First-principles data

We ran transition-state theory on optB88-vdW//r2SCAN+rVV10 (no better than guessing on published processes) on the initial uptake of dichlorobis(cyclopentadienyl)hafnium after the inhibitor butanethiol (100 Pa; a layer with a one-molecule gap in each cell wherever it stays) on clean Cu(111) surface versus an a-HfO2 surface with 6.7 OH groups per nm² (precursor gas at 10 Pa) (remark: r2SCAN+rVV10 missed its lab check on sticking probabilities; first steps on ideal surfaces, not a film's selectivity; one patch of a glass that a learned potential made; the limits are for a further step that takes 1 s or no time; this approach missed its lab check on selectivity; uptake on Cu(111) is rough; uptake on HfO2 is rough) and found that its lower limit of log_10[R_uptake(Cu(111))/R_uptake(HfO2)] at 150 °C is -26.7, its lower limit of log_10[R_uptake(Cu(111))/R_uptake(HfO2)] at 250 °C is -24.9, its log10(uptake rate on Cu(111) / uptake rate on HfO2) at 150 °C, upper limit is -23.1 and its log10(uptake rate on Cu(111) / uptake rate on HfO2) at 250 °C, upper limit is -19.7.